We ran r²SCAN ΔSCF on Si on Ga's site in InGaZnO4 in P2/m (Ga and Zn ordered in rows, charge +1, atom: Ga with 5 O at 1.87 to 2.09 Å, 3.3 Å from the defect) (remark: such values missed their lab check, which had only other elements) and found that its core-level Ga 2p binding-energy shift (relative to the perfect crystal) is 0.55 eV, its initial-state part of the Ga 2p shift (relative to the perfect crystal) is 0.53 eV and its final-state (screening) part of the Ga 2p shift (relative to the perfect crystal) is 0.02 eV.
We ran HSE06 ΔSCF on r²SCAN geometries on a Ga atom (neighbours O at 1.81, 1.83 and 1.88 Å; H at 1.56 Å; nearest metal Ga at 3.02 Å; 1.56 Å from the defect) at an O vacancy holding one H (charge +1; as H on metal; the missing O was bonded to 2 Ga and 1 Zn; nearest metals Ga at 1.7 Å, Zn at 1.9 Å, Ga at 2.1 Å, Ga at 2.9 Å and In at 3.5 Å) in amorphous multicomponent oxide with In, Ga and Zn cations in a mole ratio of 1:3:2 (remark: not checked against measurements; a learned potential made the glass; without the cell's charged background, about 0.2 eV higher per unit of positive charge) and found that its core-level Ga 2p binding-energy shift (relative to its element's mean in the defect-free film) is -0.03 eV.
We ran HSE06 ΔSCF on r²SCAN geometries on a Ga atom (neighbours O at 1.85, 1.85, 1.87 and 1.87 Å; nearest metal Ga at 2.89 Å) in non-crystalline Ga₂O₃ (melt-quench model no. 1, without defects) (remark: not checked against measurements; a learned potential made the glass) and found that its core-level Ga 2p binding-energy shift (relative to its element's mean in the defect-free film) is 0.28 eV.
When the (Fᵢ–O_{N}) defect complex in wurtzite GaN (charge 0, atom: Ga with 1 F at 1.89 Å and 3 N at 1.91 to 1.93 Å, 1.9 Å from the defect) is calculated with r²SCAN ΔSCF (remark: such values missed their lab check, which had only other elements), the core-level Ga 2p binding-energy shift (relative to the perfect crystal) is 0.55 eV, the initial-state part of the Ga 2p shift (relative to the perfect crystal) is 0.43 eV and the final-state (screening) part of the Ga 2p shift (relative to the perfect crystal) is 0.12 eV.